Computed values

r2SCAN gives interstitial Ag in ceria (CeO2) (space group Fm-3m) (remark: this charge state isn't settled) a Bader charge on Ag for defect charge state q = +3 of 0.97 e.